formula, symmetry, system, functional, remark, defect formation energy [eV]
cubic perovskite CsHgCl₃, -, "neutral Csᵢ defect, relative to the pure elements, supercell of 40 atoms", PET-OMat-S (machine-learned potential), -, -1.71
monoclinic Ta₃Ti₂C₅, C2/m, "neutral V_Ta defect (site 1 of 2), relative to the pure elements, supercell of 30 atoms", DFT-LDA, doubtful: it includes the strain energy of another functional's geometry, 6.46
B2 AlPd, -, "neutral Pd_Al defect, 32-atom supercell, Al-rich conditions", AM05, doubtful: it includes the strain energy of another functional's geometry, 2.49
monoclinic ordered SnSe₁.₂₅S₀.₇₅, Cm, "neutral S_Sn defect (next to 1 S and 5 Se), relative to the pure elements, supercell of 24 atoms", PET-OMAD-S+D3(BJ) (machine-learned potential), -, 1.81
Hg2ZnTe3, C2, "neutral Zn-on-Hg antisite, 24-atom cell, from the pure elements", r2SCAN+rVV10+SOC, doubtful: it includes the strain energy of another functional's geometry, -0.32
monoclinic Cu₂GaAlO₄, C2/m, "neutral V_O defect (next to 3 Al and 1 Cu), biaxially strained by +2.4% in the (101̄0) plane, supercell of 32 atoms, pure-element chemical potentials", MACE-MPA-0 (machine-learned potential), -, 5.97
beta-germanium nitride, -, "neutral Geᵢ defect, 28-atom supercell, Ge-rich conditions", GGA-PBEsol, -, 4.33
rock salt barium selenide, -, "neutral Oᵢ defect, 32-atom supercell, Ba-rich conditions", PBE+D3(BJ), doubtful: it includes the strain energy of another functional's geometry, -0.77
cubic potassium antimonide, -, "neutral V_K defect (next to 8 K), 32-atom supercell, K-rich conditions", GGA-PBEsol, doubtful, 0.63
Al6N5P, Cm, "neutral Al vacancy (site 2 of 6), 36-atom cell, from the pure elements", GGA-PBEsol, doubtful: it includes the strain energy of another functional's geometry, 1.61
Sb4SSe5, -, "neutral Se vacancy (site 2 of 3) in a sheet, 20-atom cell, from the pure elements", GGA-PBEsol, -, 1.31
Ga2S2Se, Cc, "neutral Li interstitial, 30-atom cell, from the pure elements", GGA-PBE, doubtful: it includes the strain energy of another functional's geometry, -0.46
rhombohedral Si₄CGe₃, R3m, "neutral Ge_Si defect (site 3 of 4), relative to the pure elements, supercell of 32 atoms", SevenNet-l3i5 (machine-learned potential), -, 0.36
trigonal RuCu₂Al₆, P3̄m1, "neutral V_Cu defect, relative to the pure elements, supercell of 36 atoms", PET-MAD-S 1.6 (machine-learned potential), -, 1.26
triclinic BiSbSeTe₂, P1̄, "neutral V_Se defect, relative to the pure elements, supercell of 30 atoms", r2SCAN+D4, doubtful: it includes the strain energy of another functional's geometry, 2.00
rhombohedral In₂GaAlO₆, R3, "neutral Al_Ga defect, relative to the pure elements, supercell of 40 atoms", PET-OMAD-S (machine-learned potential), -, -2.80
cubic Ag2O, Pn-3m, "neutral Ag vacancy, 24-atom cell, Ag-rich", GGA-PBEsol, -, 0.61
trigonal TaWS₃Se, P3m1, "neutral W_Ta defect, relative to the pure elements, supercell of 24 atoms", r²SCAN, doubtful: it includes the strain energy of another functional's geometry, 0.77
rhombohedral ordered InP₀.₂₅As₀.₇₅, R3m, "neutral V_In defect (site 3 of 4), relative to the pure elements, supercell of 32 atoms", revTPSS, doubtful: it includes the strain energy of another functional's geometry, 3.59
trigonal ordered W₀.₅Mo₀.₅N, P3m1, "neutral V_Mo defect (site 2 of 2), relative to the pure elements, supercell of 32 atoms", r²SCAN, doubtful: it includes the strain energy of another functional's geometry, -0.36
monoclinic ordered Ga₀.₇₅Al₀.₂₅As, Pm, "neutral V_As defect (site 2 of 4), relative to the pure elements, supercell of 32 atoms", WC, doubtful: it includes the strain energy of another functional's geometry, 3.47
rhombohedral ZnAl, R3̄m, "neutral V_Al defect, 50-atom supercell, Zn-rich conditions", optB86b-vdW, doubtful: it includes the strain energy of another functional's geometry, 0.68
Ge3Si3N8, P-6, "neutral N vacancy (next to 3 Si), 28-atom cell, from the pure elements", GGA-PBE, -, 5.39
trigonal HfTaSe₄, P3̄m1, "neutral V_Hf defect, relative to the pure elements, supercell of 24 atoms", optB88-vdW, -, 6.62
trigonal TiMoS₂Se₂, P3m1, "neutral S_Se defect (next to 3 Ti), relative to the pure elements, supercell of 24 atoms", r2SCAN+rVV10, -, -0.45
1T-hafnium disulfide, -, "neutral Hᵢ defect, 27-atom supercell, S-rich conditions", optB88-vdW, doubtful: it includes the strain energy of another functional's geometry, 0.89
tetragonal lithium aluminum oxide, P4₁2₁2, "neutral Hᵢ defect, relative to the pure elements, supercell of 32 atoms", PET-OMat-S+D3(BJ) (machine-learned potential), -, 2.40
rock salt barium sulfide, -, "neutral Liᵢ defect, 32-atom supercell, Ba-rich conditions", GGA-PBEsol, doubtful: it includes the strain energy of another functional's geometry, 0.47
monoclinic SrLa₂P₂Cl₂, Cc, "neutral Pᵢ defect, relative to the pure elements, supercell of 28 atoms", PW91, doubtful: it includes the strain energy of another functional's geometry, 1.89
orthorhombic SrAg₂, Imma, "neutral V_Sr defect, 24-atom supercell, Sr-rich conditions", GGA-PBEsol, -, 2.53
monoclinic SnGeSi, Pm, "neutral Sn_Si defect (next to 2 Ge, 1 Si and 1 Sn), relative to the pure elements, supercell of 24 atoms", r²SCAN, doubtful: it includes the strain energy of another functional's geometry, -0.09
rhombohedral YInN₂, R3̄m, "neutral V_N defect, relative to the pure elements, supercell of 28 atoms", WC, doubtful: it includes the strain energy of another functional's geometry, 2.99